Computed values

Rh3Al intermetallic (space group No. 139), (100)-oriented surface, 7.6 Å thick film by LDA => E_vac − EF 4.9 eV
barium indium oxide Ba4In2O (space group No. 141) by HSE06 => density of electronic states g(E) within roughly 0.4 eV on either side of the Fermi level 0.174 states/eV per atom
ordered In0.75Ga0.25Sb (space group No. 5), neutral In vacancy (site 2 of 2), pure-element reservoirs, 24-atom supercell by PET-MAD-S 1.6 (machine-learned potential) => energy of formation 0.7 eV
lanthanum yttrium lutetium oxide La4YLuO9 (space group No. 8), neutral O vacancy (next to 2 La and 2 Lu), pure-element reservoirs, 30-atom supercell by r²SCAN => energy of formation 6.9 eV